{"formula": "tetragonal ZnPtZr₂(110)", "sg": "P4mm", "case": "9.5 Å film", "xc": "MACE-MPA-0 (machine-learned potential)", "surface energy [J/m²]": 1.27}
{"formula": "monoclinic IrTiSi₂(001)", "sg": "P2₁/m", "case": "18.1 Å film", "xc": "LDA", "remark": "doubtful: it includes the strain energy of another functional's geometry", "surface energy [J/m²]": 2.16}
{"formula": "monoclinic SnHfO₄(001)", "sg": "P2/c", "case": "5.3 Å film", "xc": "MACE-MPA-0 (machine-learned potential)", "surface energy [J/m²]": 1.19}
{"formula": "InGaN2", "sg": "Cm", "case": "(010) surface, 8.4 Å film", "xc": "SCAN", "remark": "doubtful: it includes the strain energy of another functional's geometry", "surface energy [J/m²]": 1.61}
{"formula": "Fe3PtNi2", "sg": "C2/m", "case": "(100) surface, 3.8 Å film", "xc": "EAM (force field)", "surface energy [J/m²]": 2.19}
{"formula": "orthorhombic TiHfB₂(100)", "sg": "Pmn2₁", "case": "4.7 Å film", "xc": "PBE", "remark": "doubtful: it includes the strain energy of another functional's geometry", "surface energy [J/m²]": 2.88}
{"formula": "Heusler MnNi2Sb", "sg": "Fm-3m", "case": "(110) surface, 4.2 Å film", "xc": "WC", "remark": "doubtful: it includes the strain energy of another functional's geometry", "surface energy [J/m²]": 1.20}
{"formula": "monoclinic NbTaO₅(010)", "sg": "P2₁/m", "case": "7.7 Å film", "xc": "PBE", "remark": "doubtful: it includes the strain energy of another functional's geometry", "surface energy [J/m²]": 0.56}
{"formula": "Hf3CN2", "sg": "Immm", "case": "(010) surface, 4.6 Å film", "xc": "PBE", "surface energy [J/m²]": 1.70}
{"formula": "OsSbSe", "sg": "P21/c", "case": "(001) surface, 8.9 Å film", "xc": "PBEsol", "surface energy [J/m²]": 1.32}
{"formula": "HfTiN", "sg": "Cmmm", "case": "(100) surface, 13.9 Å film", "xc": "PET-MAD-S 1.6 (machine-learned potential)", "surface energy [J/m²]": 2.23}
{"formula": "BaTeS2", "sg": "P-421m", "case": "(100) surface, 10.8 Å film", "xc": "PBE", "remark": "doubtful: it includes the strain energy of another functional's geometry", "surface energy [J/m²]": 0.33}
{"formula": "tetragonal Al₂Co(001)", "sg": "I4/mmm", "case": "4.1 Å film", "xc": "PBEsol", "surface energy [J/m²]": 1.69}
{"formula": "hcp Rh", "sg": "P63/mmc", "case": "(10-11) surface, 8.2 Å film", "xc": "PBE", "remark": "doubtful: it includes the strain energy of another functional's geometry", "surface energy [J/m²]": 2.09}
{"formula": "TlVO3", "sg": "Pbcm", "case": "(010) surface, 21.9 Å film", "xc": "PET-OMAD-S (machine-learned potential)", "surface energy [J/m²]": 0.22}
{"formula": "HfZrTi2O8", "sg": "I-4m2", "case": "(100) surface, 3.4 Å film", "xc": "r2SCAN", "remark": "doubtful: it includes the strain energy of another functional's geometry", "surface energy [J/m²]": 0.96}
{"formula": "trigonal NiCo₂Si₆(112̄0)", "sg": "P3̄m1", "case": "5.6 Å film", "xc": "PET-MAD-S 1.6 (machine-learned potential)", "surface energy [J/m²]": 1.78}
{"formula": "orthorhombic Ti₂CN(010)", "sg": "Cmmm", "case": "4.2 Å film", "xc": "r2SCAN", "surface energy [J/m²]": 1.74}
{"formula": "orthorhombic Zr₂HfN₃(010)", "sg": "Immm", "case": "6.8 Å film", "xc": "MACE-MPA-0 (machine-learned potential)", "surface energy [J/m²]": 1.44}
{"formula": "tetragonal Cu₂AgNi(100)", "sg": "I4̄m2", "case": "7.4 Å film", "xc": "PET-OMat-S (machine-learned potential)", "surface energy [J/m²]": 1.43}
{"formula": "orthorhombic Al₃CuNi₂(010)", "sg": "Cmmm", "case": "12.3 Å film", "xc": "PBEsol", "surface energy [J/m²]": 1.72}
{"formula": "SnO2", "sg": "P3221", "case": "(0001) surface, 12.5 Å film", "xc": "PBE", "remark": "doubtful: it includes the strain energy of another functional's geometry", "surface energy [J/m²]": 0.66}
{"formula": "rock-salt KCl(110)", "case": "13.3 Å film", "xc": "BLYP", "remark": "doubtful: it includes the strain energy of another functional's geometry", "surface energy [J/m²]": 0.21, "lab value": "KCl (Fm-3m): surface energy = 0.11 J/m² (298 K)"}
{"formula": "wurtzite ZnS(101̄0)", "case": "13.1 Å film", "xc": "PBE", "remark": "doubtful: it includes the strain energy of another functional's geometry", "surface energy [J/m²]": 0.39}
{"formula": "orthorhombic NiPtFe₂(110)", "sg": "Pmmm", "case": "4.2 Å film", "xc": "MACE-MPA-0 (machine-learned potential)", "surface energy [J/m²]": 1.73}
{"formula": "tetragonal AgTh₂(101)", "sg": "I4/mcm", "case": "11.3 Å film", "xc": "PET-MAD-S 1.6 (machine-learned potential)", "surface energy [J/m²]": 1.29}
{"formula": "L10 FeNi(110)", "sg": "P4/mmm", "case": "8.7 Å film", "xc": "PET-OMat-S (machine-learned potential)", "surface energy [J/m²]": 2.49}
{"formula": "rhombohedral Bi(0001)", "sg": "R3̄m", "case": "19.2 Å film", "xc": "WC", "remark": "doubtful: it includes the strain energy of another functional's geometry", "surface energy [J/m²]": 0.28, "lab value": "Bi (phase not stated): mean surface energy = 0.5 J/m² (513 K)"}
{"formula": "rhombohedral Al₂Ga₂InP₅(112̄0)", "sg": "R3m", "case": "7.8 Å film", "xc": "PET-OMat-S+D3(BJ) (machine-learned potential)", "surface energy [J/m²]": 0.98}
{"formula": "Na", "sg": "Pm-3n", "case": "(001) surface, 4.1 Å film", "xc": "PBE", "surface energy [J/m²]": 0.25, "lab value": "Na (bcc, Im-3m): mean surface energy = 0.273 J/m² (polycrystal, ultrasonic measurement)"}
{"formula": "L10 CuAu(110)", "case": "4.0 Å film", "xc": "PET-OMAD-S (machine-learned potential)", "surface energy [J/m²]": 1.42}
{"formula": "B2 ZnTi(110)", "case": "6.6 Å film", "xc": "rSCAN", "remark": "doubtful: it includes the strain energy of another functional's geometry", "surface energy [J/m²]": 2.02}